Compound; System; Functional; Remark; Partial charge of the attacked tellurium from Bader analysis [e]; q_Bader(leaving O) [e]; Bader charge of the nitrogen from the molecule [e]; Bader charge of the transferred hydrogen [e]
amorphous TeO2; reaction Te-O + NH3 → Te-NH2 + H-O of one molecule with one Te-O bond, at one 2.12 Å bond picked for a low product, with the attacked Te bonded to 4 O, and the leaving O to 2 Te at an angle of 141° to the bond, in the product; r2SCAN+rVV10; "a learned potential made the glass; other bonds change too"; 2.36; -1.27; -1.30; 0.64